We ran HSE06 + spin-orbit coupling on InGaAs (In fraction 0.5)/In₀.₅Al₀.₃₁₂₅Ga₀.₁₈₇₅As₀.₃₁₂₅P₀.₆₈₇₅, strained to InP (001) and found that its conduction band offset of In₀.₅Al₀.₃₁₂₅Ga₀.₁₈₇₅As₀.₃₁₂₅P₀.₆₈₇₅ with respect to In₀.₅Ga₀.₅As is 0.587 eV, its valence band offset of In₀.₅Ga₀.₅As with respect to In₀.₅Al₀.₃₁₂₅Ga₀.₁₈₇₅As₀.₃₁₂₅P₀.₆₈₇₅ is 0.338 eV, its calculated band gap Eg of In₀.₅Ga₀.₅As is 0.652 eV and its calculated band gap Eg of In₀.₅Al₀.₃₁₂₅Ga₀.₁₈₇₅As₀.₃₁₂₅P₀.₆₈₇₅ is 1.58 eV. When GaAsP (P fraction 0.3125)/GaAsP (P fraction 0.5), strained to Al₀.₅Ga₀.₅P (001) is calculated with HSE06 + spin-orbit coupling, the conduction band offset of GaAs₀.₅P₀.₅ with respect to GaAs₀.₆₈₇₅P₀.₃₁₂₅ is 0.000950 eV, the valence band offset of GaAs₀.₆₈₇₅P₀.₃₁₂₅ with respect to GaAs₀.₅P₀.₅ is 0.139 eV, the calculated band gap Eg of GaAs₀.₆₈₇₅P₀.₃₁₂₅ is 1.70 eV and the calculated band gap Eg of GaAs₀.₅P₀.₅ is 1.84 eV. When Al₀.₂₅Ga₀.₇₅As₀.₀₆₂₅Sb₀.₉₃₇₅/InAs, strained to GaSb (001) is calculated with HSE06 + spin-orbit coupling, the conduction band offset of InAs with respect to Al₀.₂₅Ga₀.₇₅As₀.₀₆₂₅Sb₀.₉₃₇₅ is -1.01 eV, the valence band offset of Al₀.₂₅Ga₀.₇₅As₀.₀₆₂₅Sb₀.₉₃₇₅ with respect to InAs is 0.450 eV, the calculated band gap Eg of Al₀.₂₅Ga₀.₇₅As₀.₀₆₂₅Sb₀.₉₃₇₅ is 0.827 eV and the calculated band gap Eg of InAs is 0.263 eV. We ran HSE06 + spin-orbit coupling on ZnCdSe (Zn fraction 0.5)/Cd₀.₃₇₅Mg₀.₆₂₅S₀.₆₂₅Se₀.₁₂₅Te₀.₂₅, strained to InP (001) and found that its conduction band offset of Cd₀.₃₇₅Mg₀.₆₂₅S₀.₆₂₅Se₀.₁₂₅Te₀.₂₅ with respect to Zn₀.₅Cd₀.₅Se is 0.449 eV, its valence band offset of Zn₀.₅Cd₀.₅Se with respect to Cd₀.₃₇₅Mg₀.₆₂₅S₀.₆₂₅Se₀.₁₂₅Te₀.₂₅ is 0.0624 eV, its calculated band gap Eg of Zn₀.₅Cd₀.₅Se is 1.75 eV and its calculated band gap Eg of Cd₀.₃₇₅Mg₀.₆₂₅S₀.₆₂₅Se₀.₁₂₅Te₀.₂₅ is 2.26 eV. We ran HSE06 + spin-orbit coupling on In0.5625Ga0.4375As/In0.75Al0.25As0.875P0.125 on InAs(001) and found that its conduction band offset of In₀.₇₅Al₀.₂₅As₀.₈₇₅P₀.₁₂₅ with respect to In₀.₅₆₂₅Ga₀.₄₃₇₅As is 0.309 eV, its valence band offset of In₀.₅₆₂₅Ga₀.₄₃₇₅As with respect to In₀.₇₅Al₀.₂₅As₀.₈₇₅P₀.₁₂₅ is 0.238 eV, its calculated band gap Eg of In₀.₅₆₂₅Ga₀.₄₃₇₅As is 0.208 eV and its calculated band gap Eg of In₀.₇₅Al₀.₂₅As₀.₈₇₅P₀.₁₂₅ is 0.755 eV. When Al₀.₉₃₇₅Ga₀.₀₆₂₅As₀.₅₆₂₅P₀.₄₃₇₅/GaAs, strained to GaAs (110) is calculated with HSE06 + spin-orbit coupling, the conduction band offset of GaAs with respect to Al₀.₉₃₇₅Ga₀.₀₆₂₅As₀.₅₆₂₅P₀.₄₃₇₅ is 0.0101 eV, the valence band offset of Al₀.₉₃₇₅Ga₀.₀₆₂₅As₀.₅₆₂₅P₀.₄₃₇₅ with respect to GaAs is -0.697 eV, the calculated band gap Eg of Al₀.₉₃₇₅Ga₀.₀₆₂₅As₀.₅₆₂₅P₀.₄₃₇₅ is 1.99 eV and the calculated band gap Eg of GaAs is 1.30 eV. We ran HSE06 + spin-orbit coupling on AlPSb (Sb fraction 0.125)/AlPSb (Sb fraction 0.25), strained to AlP (001) and found that its conduction band offset of AlP₀.₇₅Sb₀.₂₅ with respect to AlP₀.₈₇₅Sb₀.₁₂₅ is -0.00235 eV, its valence band offset of AlP₀.₈₇₅Sb₀.₁₂₅ with respect to AlP₀.₇₅Sb₀.₂₅ is -0.415 eV, its calculated band gap Eg of AlP₀.₈₇₅Sb₀.₁₂₅ is 1.58 eV and its calculated band gap Eg of AlP₀.₇₅Sb₀.₂₅ is 1.16 eV. When β-(In₀.₁₂₅Ga₀.₈₇₅)₂O₃/β-(Al₀.₃₇₅Ga₀.₆₂₅)₂O₃, strained to β-Ga₂O₃ (2̄01) is calculated with a dielectric-dependent hybrid + spin-orbit coupling, the conduction band offset of β-(Al0.375Ga0.625)2O3 with respect to β-(In0.125Ga0.875)2O3 is 0.618 eV, the calculated band gap Eg of β-(In0.125Ga0.875)2O3 is 4.87 eV and the calculated band gap Eg of β-(Al0.375Ga0.625)2O3 is 5.73 eV.